Simulation summary

compound & system & functional & remark & energy of the passivating reaction with atom exchange against H$_{2}$ and F$_{2}$ molecules (negative when exothermic), Fermi level mid-gap in amorphous InGaZnO$_{4}$ [eV] & reaction energy for defect + HF → passivated defect (negative if exothermic), Fermi level at midgap of amorphous InGaZnO$_{4}$ [eV] \\
\hline
an O vacancy with added H and F near the interface of amorphous SiO2 on amorphous InGaZnO4 & 6.4 Å into the amorphous InGaZnO4 from interface 1 & DFT (r2SCAN) & one site in one model; a nearby site is lower; a lower state of another sort isn't counted; a lower structure may be missing; not checked against measurements & -5.37 & -2.56 \\